DFT results

Calculations on MoPt2-type VNi₂ with PBEsol yield a N(E) within ~0.2 eV of EF of 0.852 states/eV per atom and an avg. Fermi velocity vF of 3.502 10⁵ m/s. With PBE, we obtain for the (10-10) surface of Mg3Li2Au [P-3m1] (4.0 Å film) a N(E) within ~0.2 eV of EF of 0.434 states/eV per atom. Calculations on a slab cut parallel to the (100) plane of ThPd₂Si₂ (t ≈ 10 Å, outermost Pd atoms replaced with Fe) with r2SCAN (remark: doubtful) yield a N(E) within ~0.2 eV of EF of 0.732 states/eV per atom. Calculations on tantalum(IV) sulfide [No. 166] with PBE+D3(BJ) yield a N(E) within ~0.2 eV of EF of 0.475 states/eV per atom and an avg. Fermi velocity vF of 5.435 10⁵ m/s. Calculations on rock-salt ScN [Fm-3m] with AM05 yield a N(E) within ~0.2 eV of EF of 0.028 states/eV per atom. Calculations on a two-dimensional crystal of 1T-titanium diselenide (3 ML) with LDA yield a N(E) within ~0.2 eV of EF of 0.312 states/eV per atom. Calculations on the (1 1 0) facet of fct iron platinum (film 5.7 angstroms in thickness) with PBE yield a N(E) within ~0.2 eV of EF of 0.989 states/eV per atom and a largest local spin magnetic moment μ_spin of 3.070 μB. Calculations on the (0001) surface of NbMo2 [P-3m1] (14.0 Å film) with PBE yield a N(E) within ~0.2 eV of EF of 0.819 states/eV per atom. With PBE, we obtain for the (11-20) surface of Ba2ScCAs [P-6m2] (6.3 Å film) a N(E) within ~0.2 eV of EF of 0.709 states/eV per atom. With PBE, we obtain for a slab cut parallel to the (111) plane of platinum (thickness t ≈ 9 Å) a N(E) within ~0.2 eV of EF of 1.927 states/eV per atom. Calculations on a slab cut parallel to the (111) plane of LiCd (thickness t ≈ 8 Å) with PBEsol yield a N(E) within ~0.2 eV of EF of 0.428 states/eV per atom. With r2SCAN, we obtain for the (1 0 1) facet of YCo₂B₂ [No. 139] (film 10.0 angstroms in thickness) a N(E) within ~0.2 eV of EF of 0.439 states/eV per atom. With optB88-vdW, we obtain for the (0 1 0) facet of PtNiCu₂ [No. 12] (film 5.3 angstroms in thickness) a N(E) within ~0.2 eV of EF of 1.294 states/eV per atom. With PBEsol, we obtain for the (0001) facet of Hf₃Sb [No. 194] (film 7.7 angstroms in thickness) a N(E) within ~0.2 eV of EF of 1.089 states/eV per atom. With PBE, we obtain for the (001) surface of Ti [Fm-3m] (12.2 Å film) a N(E) within ~0.2 eV of EF of 2.053 states/eV per atom. With LDA, we obtain for monoclinic cobalt monogermanide a N(E) within ~0.2 eV of EF of 0.567 states/eV per atom. With LDA, we obtain for the (0 0 1) facet of Ni₃Sn₄ [No. 12] (film 10.2 angstroms in thickness) a N(E) within ~0.2 eV of EF of 0.635 states/eV per atom. Calculations on the (11-20) surface of AuCuSn2 [P-6m2] (6.5 Å film) with PBEsol yield a N(E) within ~0.2 eV of EF of 0.443 states/eV per atom. Calculations on the (1 1 1) facet of AuBi₂ [No. 225] (film 8.2 angstroms in thickness) with PBE yield a N(E) within ~0.2 eV of EF of 0.454 states/eV per atom. With PBE+D3(BJ), we obtain for NbWN₂Cl₂ [No. 8] a N(E) within ~0.2 eV of EF of 0.305 states/eV per atom. Calculations on 1T-palladium ditelluride with r2SCAN yield a N(E) within ~0.2 eV of EF of 0.474 states/eV per atom. With PBE, we obtain for the (0 0 1) facet of fcc indium (film 16.4 angstroms in thickness) (remark: doubtful) a N(E) within ~0.2 eV of EF of 0.501 states/eV per atom. Calculations on a two-dimensional crystal of HgSnSe₃ [No. 156] (2 ML) with PBE+D3(BJ) yield a N(E) within ~0.2 eV of EF of 0.434 states/eV per atom. Calculations on Fe₄Co [No. 87] with PBEsol yield a N(E) within ~0.2 eV of EF of 0.728 states/eV per atom, a degree of spin polarisation around EF of 18.37 % and a largest local spin magnetic moment μ_spin of 2.413 μB.